Calculated properties

dissociation of adsorbed Ir(cyclo[CH2CHCHCHCHCH]) into Ir* and cyclo[CH2CHCHCHCHCH]* on Ir(211) by harmonic transition-state theory on optB88-vdW//rev-vdW-DF2 (remark: the same calculation in rev-vdW-DF2 missed its lab check on barriers; a lower path, on which other bonds change too, may exist) → log10 of the rate constant of the forward reaction in s⁻¹ at 200 °C 3.4, log10 of the rate constant of the forward reaction in s⁻¹ at 300 °C 5.1, log10 of the rate constant of the forward reaction in s⁻¹ at 400 °C 6.3, log₁₀(k_−1/s⁻¹), reverse step, per site with θ = 1 for each reacting adsorbate, T = 300 °C 5.5
the reaction BF3* → BF2* + F* on Mo(321) by harmonic transition-state theory on r²SCAN+rVV10//rev-vdW-DF2 (remark: the same calculation in rev-vdW-DF2 missed its lab check on barriers) → log10 of the rate constant of the forward reaction in s⁻¹ at 200 °C 10.5, log10 of the rate constant of the forward reaction in s⁻¹ at 300 °C 10.9, log10 of the rate constant of the forward reaction in s⁻¹ at 400 °C 11.2, log₁₀(k_−1/s⁻¹), reverse step, per site with θ = 1 for each reacting adsorbate, T = 300 °C 5.1, log10 γ at 300 °C, γ = reaction probability per gas-surface collision 0.0